Computed values

Calculations on a neutral Sc-on-Co antisite in ScCoNiGa [F-43m] (32-atom cell) with DFT-r2SCAN yield a density of states within about 0.4 eV of the Fermi level of 0.341 states/eV per atom, a spin polarisation near the Fermi level of 55.16 %, a net spin moment of the cell of 8.427 μB and a largest spin moment on one atom of 1.323 μB.
With DFT (LDA), we obtain for Hg2MgTe3 (100) [Cmc21, #36] (film thickness 13.7 Å) an ionization energy of 5.49 eV.